First-principles data

Within r²SCAN, hcp Ru (33-65)[1-100] symmetric tilt boundary is found to have a closest Ru-Ru approach of 2.35 Å.
CsCl-type ruthenium monosilicide was studied in rev-vdW-DF2, where its nearest-neighbour Ru-Ru distance equals 2.931 Å, its closest Ru-Si contact equals 2.538 Å and its nearest-neighbour Si-Si distance equals 2.931 Å.
RuAl [Pm-3m] (in shear on (110) along [1-11], other stresses relaxed) was studied in r²SCAN (remark: past the first instability in r2SCAN), where its shortest Ru–Ru bond length at peak stress among bonds present in the unstrained crystal equals 2.78 Å, its longest Ru–Ru bond length at peak stress (bonds as defined in the unstrained crystal) equals 3.37 Å, its shortest Al–Al bond length at peak stress among bonds present in the unstrained crystal equals 2.78 Å, its longest Al–Al bond length at peak stress (bonds as defined in the unstrained crystal) equals 3.37 Å, its min. Ru-Al distance at max. stress (neighbors defined at zero strain) equals 2.53 Å and its length of the longest original Ru–Al bond at the stress maximum equals 2.83 Å.